rev-vdW-DF2 run on AlCl₃ on NiAl(110) with mixed Al/Ni termination and a Me-amd precoverage of 3.0 per nm², 1.64 nm² cell, Me-amd: N,N'-dimethylacetamidinate finished: closest Al(ads)–Ni(surf) contact = 2.38 angstrom, shortest adsorbate-surface Al-Al bond length = 3.10 angstrom, closest Cl(ads)–Al(surf) contact = 2.61 angstrom, longest intra-adsorbate Al-Cl bond length = 2.33 angstrom